Calculated properties

Compound  Space group  Method  E_f [eV atom⁻¹]
Cs1 Hf9 N12  P31m, no. 157  r2SCAN  -1.73